F at a subsurface interstitial site of the Si/Ti-terminated TiSi(210) surface, axes b < c < a, 1.0 F atoms/nm², most stable site up to 2.15 Å deep by rev-vdW-DF2 (remark: a host atom moved far off its site) → lowest of three vibrational eigenfrequencies with only the F atom free to move 224 cm^-1, F vibrational frequency (second highest of three modes, frozen lattice) 309 cm^-1, highest of the three vibrational frequencies of F (host atoms fixed) 407 cm^-1